DFT results

With Tersoff (force field), we obtain for zinc-blende SiGe (space group F-43m) (+1% biaxial strain in the (110) plane) a total energy per atom referenced to zero strain of 2.485 meV per atom and a direction-averaged in-plane stress σ_ip (positive for tension) of 1.842 GPa.
With PBEsol, we obtain for B8 MgTe (biaxial ε_∥ = +0.5%, (0001) plane) an ε(0) of 19. In experiments on unstrained MgTe (β, wurtzite, P63mc), the static permittivity is 6.1.
Calculations on SrSc2TiO6 (space group P-3m1) with HSE06+BSE yield an E_b^exc of the direct-exciton ground state of 0.608 eV, a lowest optically allowed excitonic transition energy of 2.819 eV and a refractive index at 589 nm including excitonic effects of 2.371.
With PBEsol, we obtain for TiTa3Zr2N6 (space group R32) a C33 of 611.4 GPa, a C44 of 144.1 GPa, an isotropic Poisson ratio (VRH) of 0.263, a v_L (polycrystal) of 7.021 km s⁻¹, a transverse acoustic velocity v_T in polycrystalline form of 3.983 km s⁻¹ and a θ_D from elastic constants of 598.9 K.